EAM (force field) predicts that AlCuTi4 (space group P4/mmm) has a mean atomic volume of 16.7 A^3/atom. r2SCAN meta-GGA gives Nb4W5Mo (space group P4/mmm) a R at 589 nm of 56.53 %, an index of refraction at 193 nm of 1.055 and an imaginary refractive index (193 nm) of 3.346. HSE06 hybrid DFT predicts that AgGaSO (space group C2) (remark: doubtful: a label or description may not fit the structure that was computed) has a median optical excitation energy of 7.260 eV. HSE06 hybrid DFT predicts that Mg3Pb3Se2Te4 (space group P3m1) (same cell size and shape as Mg3Cd3Se2Te4) has a computed energy band gap of 0.95 eV.